{"formula": "HfPt2Si2", "sg": "I4/mmm", "case": "(100) surface, 7.9 Å film", "xc": "DFT (PBEsol)", "surface energy γ [J/m²]": 1.65}
{"formula": "rhombohedral Al2La2Se", "sg": "R-3m", "case": "(11-20) slab, 8.7 Å thick", "xc": "r2SCAN+D4", "remark": "doubtful: it includes the strain energy of another functional's geometry", "surface energy γ [J/m²]": 1.25}